Computed values

r²SCAN+U shifted to the HSE06 gap gives Bi2MnTiO6 [R3, No. 146] an optical absorption edge at 1 μm⁻¹ (direct transitions only) of 3.38 eV, a calculated onset energy in excess of the band gap Eg of 0.19 eV, an optical absorption edge at 10 μm⁻¹ (direct transitions only) of 3.56 eV, a 589 nm absorption coefficient due to k-conserving transitions of 0.00 per μm and a limiting efficiency of a 0.5-micrometre-thick solar cell based on the direct absorption spectrum of 1.7 %.
r²SCAN shifted to the HSE06 gap predicts that sibirskite (CaBO2(OH)) has an optical absorption edge at 1 μm⁻¹ (direct transitions only) of 7.40 eV, a calculated onset energy in excess of the band gap Eg of 0.56 eV, an optical absorption edge at 10 μm⁻¹ (direct transitions only) of 8.33 eV, a 589 nm absorption coefficient due to k-conserving transitions of 0.00 per μm and a limiting efficiency of a 0.5-micrometre-thick solar cell based on the direct absorption spectrum of 0.0 %.
r²SCAN shifted to the HSE06 gap gives BiTiSbO6 [P-31c, No. 163] an optical absorption edge at 1 μm⁻¹ (direct transitions only) of 3.88 eV, a calculated onset energy in excess of the band gap Eg of 0.91 eV, an optical absorption edge at 10 μm⁻¹ (direct transitions only) of 4.10 eV, a 589 nm absorption coefficient due to k-conserving transitions of 0.00 per μm and a limiting efficiency of a 0.5-micrometre-thick solar cell based on the direct absorption spectrum of 1.5 %.
r²SCAN+rVV10 shifted to the HSE06 gap predicts that K2HgSiS4 [C2, No. 5] has an optical absorption edge at 1 μm⁻¹ (direct transitions only) of 3.74 eV, a calculated onset energy in excess of the band gap Eg of 0.51 eV, an optical absorption edge at 10 μm⁻¹ (direct transitions only) of 4.09 eV, a 589 nm absorption coefficient due to k-conserving transitions of 0.00 per μm and a limiting efficiency of a 0.5-micrometre-thick solar cell based on the direct absorption spectrum of 0.4 %.
r²SCAN+rVV10 shifted to the HSE06 gap predicts that C13H8N4S4 [C2/c] has an optical absorption edge at 1 μm⁻¹ (direct transitions only) of 3.23 eV, a calculated onset energy in excess of the band gap Eg of 0.03 eV, an optical absorption edge at 10 μm⁻¹ (direct transitions only) of 3.34 eV, a 589 nm absorption coefficient due to k-conserving transitions of 0.00 per μm and a limiting efficiency of a 0.5-micrometre-thick solar cell based on the direct absorption spectrum of 2.6 %.
r²SCAN+rVV10 shifted to the HSE06 gap predicts that C17H10Br2O4S [P-1, No. 2] has an optical absorption edge at 1 μm⁻¹ (direct transitions only) of 3.74 eV, a calculated onset energy in excess of the band gap Eg of 0.00 eV, an optical absorption edge at 10 μm⁻¹ (direct transitions only) of 3.76 eV, a 589 nm absorption coefficient due to k-conserving transitions of 0.00 per μm and a limiting efficiency of a 0.5-micrometre-thick solar cell based on the direct absorption spectrum of 0.4 %.
r²SCAN+rVV10 shifted to the HSE06 gap predicts that C10H9N3O3 [P-1, No. 2] has an optical absorption edge at 1 μm⁻¹ (direct transitions only) of 4.03 eV, a calculated onset energy in excess of the band gap Eg of 0.02 eV, an optical absorption edge at 10 μm⁻¹ (direct transitions only) of 4.05 eV, a 589 nm absorption coefficient due to k-conserving transitions of 0.00 per μm and a limiting efficiency of a 0.5-micrometre-thick solar cell based on the direct absorption spectrum of 0.0 %.
r²SCAN+rVV10 shifted to the HSE06 gap predicts that C4H12N14O2 [P21/c, No. 14] has an optical absorption edge at 1 μm⁻¹ (direct transitions only) of 4.62 eV, a calculated onset energy in excess of the band gap Eg of 0.18 eV, an optical absorption edge at 10 μm⁻¹ (direct transitions only) of 4.62 eV, a 589 nm absorption coefficient due to k-conserving transitions of 0.00 per μm and a limiting efficiency of a 0.5-micrometre-thick solar cell based on the direct absorption spectrum of 0.0 %.
r²SCAN shifted to the HSE06 gap gives KAlH4 [I41/a, No. 88] an optical absorption edge at 1 μm⁻¹ (direct transitions only) of 6.43 eV, a calculated onset energy in excess of the band gap Eg of 0.58 eV, an optical absorption edge at 10 μm⁻¹ (direct transitions only) of 6.78 eV, a 589 nm absorption coefficient due to k-conserving transitions of 0.00 per μm and a limiting efficiency of a 0.5-micrometre-thick solar cell based on the direct absorption spectrum of 0.0 %.
r²SCAN+U+rVV10 shifted to the HSE06 gap gives MgMn2I6 [C2/m, No. 12] an optical absorption edge at 1 μm⁻¹ (direct transitions only) of 4.03 eV, a calculated onset energy in excess of the band gap Eg of 0.57 eV, an optical absorption edge at 10 μm⁻¹ (direct transitions only) of 4.53 eV, a 589 nm absorption coefficient due to k-conserving transitions of 0.00 per μm and a limiting efficiency of a 0.5-micrometre-thick solar cell based on the direct absorption spectrum of 0.1 %.
r²SCAN+rVV10 shifted to the HSE06 gap gives C10H12AgN3O6 [P-1, No. 2] an optical absorption edge at 1 μm⁻¹ (direct transitions only) of 3.76 eV, a calculated onset energy in excess of the band gap Eg of 0.04 eV, an optical absorption edge at 10 μm⁻¹ (direct transitions only) of 4.45 eV, a 589 nm absorption coefficient due to k-conserving transitions of 0.00 per μm and a limiting efficiency of a 0.5-micrometre-thick solar cell based on the direct absorption spectrum of 0.4 %.
r²SCAN+rVV10 shifted to the HSE06 gap gives Sr2ErPaS6 [P21/c, No. 14] (remark: 4f levels left out) an optical absorption edge at 1 μm⁻¹ (direct transitions only) of 3.33 eV, a calculated onset energy in excess of the band gap Eg of 0.12 eV, an optical absorption edge at 10 μm⁻¹ (direct transitions only) of 3.48 eV, a 589 nm absorption coefficient due to k-conserving transitions of 0.00 per μm and a limiting efficiency of a 0.5-micrometre-thick solar cell based on the direct absorption spectrum of 2.2 %.
r²SCAN+U shifted to the HSE06 gap gives LiFeF6 [P42nm, No. 102] an optical absorption edge at 1 μm⁻¹ (direct transitions only) of 4.04 eV, a calculated onset energy in excess of the band gap Eg of 0.36 eV, an optical absorption edge at 10 μm⁻¹ (direct transitions only) of 4.22 eV, a 589 nm absorption coefficient due to k-conserving transitions of 0.00 per μm and a limiting efficiency of a 0.5-micrometre-thick solar cell based on the direct absorption spectrum of 0.0 %.
r²SCAN shifted to the HSE06 gap gives KVO2(IO3)2·H2O [P212121] an optical absorption edge at 1 μm⁻¹ (direct transitions only) of 4.57 eV, a calculated onset energy in excess of the band gap Eg of 0.08 eV, an optical absorption edge at 10 μm⁻¹ (direct transitions only) of 4.63 eV, a 589 nm absorption coefficient due to k-conserving transitions of 0.00 per μm and a limiting efficiency of a 0.5-micrometre-thick solar cell based on the direct absorption spectrum of 0.0 %.
r²SCAN shifted to the HSE06 gap gives RbPaAs2O6 [R-3, No. 148] an optical absorption edge at 1 μm⁻¹ (direct transitions only) of 4.69 eV, a calculated onset energy in excess of the band gap Eg of 0.35 eV, an optical absorption edge at 10 μm⁻¹ (direct transitions only) of 4.99 eV, a 589 nm absorption coefficient due to k-conserving transitions of 0.00 per μm and a limiting efficiency of a 0.5-micrometre-thick solar cell based on the direct absorption spectrum of 0.0 %.
r²SCAN shifted to the HSE06 gap predicts that Li2SrSiSe4 [I-42m, No. 121] has an optical absorption edge at 1 μm⁻¹ (direct transitions only) of 4.00 eV, a calculated onset energy in excess of the band gap Eg of 1.16 eV, an optical absorption edge at 10 μm⁻¹ (direct transitions only) of 4.51 eV, a 589 nm absorption coefficient due to k-conserving transitions of 0.00 per μm and a limiting efficiency of a 0.5-micrometre-thick solar cell based on the direct absorption spectrum of 0.5 %.
r²SCAN shifted to the HSE06 gap predicts that TbYO2(O2) [Cm] (remark: 4f levels left out) has an optical absorption edge at 1 μm⁻¹ (direct transitions only) of 5.94 eV, a calculated onset energy in excess of the band gap Eg of 0.27 eV, an optical absorption edge at 10 μm⁻¹ (direct transitions only) of 6.02 eV, a 589 nm absorption coefficient due to k-conserving transitions of 0.00 per μm and a limiting efficiency of a 0.5-micrometre-thick solar cell based on the direct absorption spectrum of 0.0 %.
r²SCAN shifted to the HSE06 gap gives RbThTcN4 [P21/m, No. 11] an optical absorption edge at 1 μm⁻¹ (direct transitions only) of 3.12 eV, a calculated onset energy in excess of the band gap Eg of 0.11 eV, an optical absorption edge at 10 μm⁻¹ (direct transitions only) of 3.22 eV, a 589 nm absorption coefficient due to k-conserving transitions of 0.00 per μm and a limiting efficiency of a 0.5-micrometre-thick solar cell based on the direct absorption spectrum of 3.1 %.
r²SCAN shifted to the HSE06 gap predicts that Bi14MoO24 [P1, No. 1] has an optical absorption edge at 1 μm⁻¹ (direct transitions only) of 3.96 eV, a calculated onset energy in excess of the band gap Eg of 0.16 eV, an optical absorption edge at 10 μm⁻¹ (direct transitions only) of 4.18 eV, a 589 nm absorption coefficient due to k-conserving transitions of 0.00 per μm and a limiting efficiency of a 0.5-micrometre-thick solar cell based on the direct absorption spectrum of 0.1 %.
r²SCAN+U shifted to the HSE06 gap gives LiMnCrF6 [P-31c, No. 163] an optical absorption edge at 1 μm⁻¹ (direct transitions only) of 5.01 eV, a calculated onset energy in excess of the band gap Eg of 0.04 eV, an optical absorption edge at 10 μm⁻¹ (direct transitions only) of 5.08 eV, a 589 nm absorption coefficient due to k-conserving transitions of 0.00 per μm and a limiting efficiency of a 0.5-micrometre-thick solar cell based on the direct absorption spectrum of 0.0 %.
r²SCAN shifted to the HSE06 gap predicts that Ac3Mg2TaO9 [P-3m1] has an optical absorption edge at 1 μm⁻¹ (direct transitions only) of 5.20 eV, a calculated onset energy in excess of the band gap Eg of 0.33 eV, an optical absorption edge at 10 μm⁻¹ (direct transitions only) of 5.87 eV, a 589 nm absorption coefficient due to k-conserving transitions of 0.00 per μm and a limiting efficiency of a 0.5-micrometre-thick solar cell based on the direct absorption spectrum of 0.0 %.
r²SCAN+U shifted to the HSE06 gap predicts that AmVSi2O7 [C2, No. 5] has an optical absorption edge at 1 μm⁻¹ (direct transitions only) of 2.96 eV, a calculated onset energy in excess of the band gap Eg of 0.09 eV, an optical absorption edge at 10 μm⁻¹ (direct transitions only) of 3.53 eV, a 589 nm absorption coefficient due to k-conserving transitions of 0.00 per μm and a limiting efficiency of a 0.5-micrometre-thick solar cell based on the direct absorption spectrum of 4.4 %.
r²SCAN+rVV10 shifted to the HSE06 gap predicts that C13H13F3N2O2 [P-1, No. 2] has an optical absorption edge at 1 μm⁻¹ (direct transitions only) of 4.12 eV, a calculated onset energy in excess of the band gap Eg of 0.02 eV, an optical absorption edge at 10 μm⁻¹ (direct transitions only) of 4.12 eV, a 589 nm absorption coefficient due to k-conserving transitions of 0.00 per μm and a limiting efficiency of a 0.5-micrometre-thick solar cell based on the direct absorption spectrum of 0.0 %.
r²SCAN+rVV10 shifted to the HSE06 gap gives C4H10Cl2FeN2 [C2/c, No. 15] an optical absorption edge at 1 μm⁻¹ (direct transitions only) of 3.77 eV, a calculated onset energy in excess of the band gap Eg of 0.02 eV, an optical absorption edge at 10 μm⁻¹ (direct transitions only) of 6.86 eV, a 589 nm absorption coefficient due to k-conserving transitions of 0.00 per μm and a limiting efficiency of a 0.5-micrometre-thick solar cell based on the direct absorption spectrum of 0.3 %.
r²SCAN+rVV10 shifted to the HSE06 gap predicts that KSeBr3 [P21/m, No. 11] has an optical absorption edge at 1 μm⁻¹ (direct transitions only) of 2.92 eV, a calculated onset energy in excess of the band gap Eg of 0.15 eV, an optical absorption edge at 10 μm⁻¹ (direct transitions only) of 3.01 eV, a 589 nm absorption coefficient due to k-conserving transitions of 0.00 per μm and a limiting efficiency of a 0.5-micrometre-thick solar cell based on the direct absorption spectrum of 5.3 %.
r²SCAN+U shifted to the HSE06 gap predicts that TlFe(SeO4)2 [R-3, No. 148] has an optical absorption edge at 1 μm⁻¹ (direct transitions only) of 3.29 eV, a calculated onset energy in excess of the band gap Eg of 0.02 eV, an optical absorption edge at 10 μm⁻¹ (direct transitions only) of 4.05 eV, a 589 nm absorption coefficient due to k-conserving transitions of 0.00 per μm and a limiting efficiency of a 0.5-micrometre-thick solar cell based on the direct absorption spectrum of 2.0 %.
r²SCAN shifted to the HSE06 gap gives ZnAlPSe [R3m, No. 160] an optical absorption edge at 1 μm⁻¹ (direct transitions only) of 3.19 eV, a calculated onset energy in excess of the band gap Eg of 0.28 eV, an optical absorption edge at 10 μm⁻¹ (direct transitions only) of 4.15 eV, a 589 nm absorption coefficient due to k-conserving transitions of 0.00 per μm and a limiting efficiency of a 0.5-micrometre-thick solar cell based on the direct absorption spectrum of 2.6 %.
r²SCAN+rVV10 shifted to the HSE06 gap predicts that Ra2CuO2Br [R-3m, No. 166] has an optical absorption edge at 1 μm⁻¹ (direct transitions only) of 3.87 eV, a calculated onset energy in excess of the band gap Eg of 0.36 eV, an optical absorption edge at 10 μm⁻¹ (direct transitions only) of 4.65 eV, a 589 nm absorption coefficient due to k-conserving transitions of 0.00 per μm and a limiting efficiency of a 0.5-micrometre-thick solar cell based on the direct absorption spectrum of 0.2 %.
r²SCAN+rVV10 shifted to the HSE06 gap predicts that Cs3BaGe2Br9 [P-3m1] has an optical absorption edge at 1 μm⁻¹ (direct transitions only) of 2.92 eV, a calculated onset energy in excess of the band gap Eg of 0.06 eV, an optical absorption edge at 10 μm⁻¹ (direct transitions only) of 3.21 eV, a 589 nm absorption coefficient due to k-conserving transitions of 0.00 per μm and a limiting efficiency of a 0.5-micrometre-thick solar cell based on the direct absorption spectrum of 5.6 %.
r²SCAN shifted to the HSE06 gap predicts that PdSnF6 [R-3] has an optical absorption edge at 1 μm⁻¹ (direct transitions only) of 4.25 eV, a calculated onset energy in excess of the band gap Eg of 0.05 eV, an optical absorption edge at 10 μm⁻¹ (direct transitions only) of 4.44 eV, a 589 nm absorption coefficient due to k-conserving transitions of 0.00 per μm and a limiting efficiency of a 0.5-micrometre-thick solar cell based on the direct absorption spectrum of 0.0 %.
r²SCAN shifted to the HSE06 gap gives CsMgNpF6 [Imma, No. 74] an optical absorption edge at 1 μm⁻¹ (direct transitions only) of 4.96 eV, a calculated onset energy in excess of the band gap Eg of 1.12 eV, an optical absorption edge at 10 μm⁻¹ (direct transitions only) of 5.52 eV, a 589 nm absorption coefficient due to k-conserving transitions of 0.00 per μm and a limiting efficiency of a 0.5-micrometre-thick solar cell based on the direct absorption spectrum of 0.0 %.
r²SCAN+rVV10 shifted to the HSE06 gap predicts that Cs3Sr2Br4Cl3 [Imm2, No. 44] has an optical absorption edge at 1 μm⁻¹ (direct transitions only) of 5.77 eV, a calculated onset energy in excess of the band gap Eg of 0.10 eV, an optical absorption edge at 10 μm⁻¹ (direct transitions only) of 6.71 eV, a 589 nm absorption coefficient due to k-conserving transitions of 0.00 per μm and a limiting efficiency of a 0.5-micrometre-thick solar cell based on the direct absorption spectrum of 0.0 %.